When Sr3Ga2P4 [Pnnm] is calculated with r2SCAN+rVV10, the calculated band gap E_g is 0.78 eV.

When Lu2V2O7 [C2/m] is calculated with hybrid DFT (HSE06), the calculated band gap E_g is 1.17 eV.

When Ba2Al2O5 [Pbca] is calculated with hybrid DFT (HSE06), the calculated band gap E_g is 5.54 eV.

We ran HSEsol on In3GaSb4 [P-43m] and found that its calculated band gap E_g is 0.44 eV.

We ran hybrid DFT (HSE06) on wurtz-stannite Li2CdSnS4 and found that its calculated band gap E_g is 3.06 eV. When it is measured, the band gap is 3.26 eV (orthorhombic).

When SrCu2SiSe4 [I222] is calculated with hybrid DFT (HSE06), the calculated band gap E_g is 1.30 eV.

We ran DFT (r2SCAN) on CaNd6Se8 [Fm-3m] (remark: 4f levels left out) and found that its calculated band gap E_g is 0.00 eV.

When Ba3Zn2P4 [C2/m] is calculated with hybrid DFT (HSE06), the calculated band gap E_g is 0.18 eV.

When SrPdTeO6 [P-31c] is calculated with hybrid DFT (HSE06), the calculated band gap E_g is 3.58 eV.

We ran hybrid DFT (HSE06) on Gd2MgO4 [Pnma] and found that its calculated band gap E_g is 4.59 eV.

We ran hybrid DFT (HSE06) on rock-salt calcium oxide [Fm-3m] and found that its calculated band gap E_g is 5.31 eV. Experimentally, it has a band gap of 7.0 eV.

We ran HSE06+D3 on CuBe2GaTe4 [I-42m] and found that its calculated band gap E_g is 1.53 eV.

When ReO3-type calcium hexafluorozirconate is calculated with hybrid DFT (HSE06), the calculated band gap E_g is 9.26 eV.

When Sc7Co2Te2 [Imm2] is calculated with DFT (r2SCAN), the calculated band gap E_g is 0.00 eV.

When BaLa2O4 [Pnma] is calculated with hybrid DFT (HSE06), the calculated band gap E_g is 4.57 eV.

We ran DFT (r2SCAN) on NiPd2Sn4 [R-3m] and found that its calculated band gap E_g is 0.00 eV.

When CuZn3InS5 [P1] is calculated with hybrid DFT (HSE06), the calculated band gap E_g is 2.22 eV.

When TlCu2TaS4 [Ama2] is calculated with DD-r2SCANH with spin-orbit coupling, the calculated band gap E_g is 2.57 eV.

When Gd3FeO6 [Cmc2_1] is calculated with hybrid DFT (HSE06), the calculated band gap E_g is 4.34 eV.

We ran DFT (r2SCAN) on V2WO8 [Cm] and found that its calculated band gap E_g is 1.62 eV.

We ran HSE06+D3 on In2AsP [I-42d] and found that its calculated band gap E_g is 1.09 eV.

When Ag2HgGeTe4 [I-4] is calculated with hybrid DFT (HSE06), the calculated band gap E_g is 0.57 eV.

We ran DFT (r2SCAN) on Nb2VC2 [R3m] and found that its calculated band gap E_g is 0.00 eV.

When Hf2Te3 [P6_3/mmc] is calculated with r2SCAN+rVV10, the calculated band gap E_g is 0.00 eV.

When Ba2Ca2Sb2O [I4/mmm] is calculated with hybrid DFT (HSE06), the calculated band gap E_g is 0.98 eV.

We ran hybrid DFT (HSE06) on tricalcium uranate (Ca3UO6) [P2_1/c] and found that its calculated band gap E_g is 4.07 eV.

We ran hybrid DFT (HSE06) on TlV2Cl8 [C2/m] and found that its calculated band gap E_g is 0.00 eV.

When Sc3Al5O12 [Ia-3d] is calculated with hybrid DFT (HSE06), the calculated band gap E_g is 5.88 eV.

When Cu3PSe3S [Cm] is calculated with hybrid DFT (HSE06), the calculated band gap E_g is 1.48 eV.

We ran hybrid DFT (HSE06) on Lu2GeTe [R-3m] and found that its calculated band gap E_g is 0.00 eV.

When CaBi3 [Pm-3m] is calculated with r2SCAN+rVV10, the calculated band gap E_g is 0.00 eV. As measured, it has a band gap of 0 eV (a metal, no gap).

When MgZn2Se3 [Cc] is calculated with TASK, the calculated band gap E_g is 3.47 eV.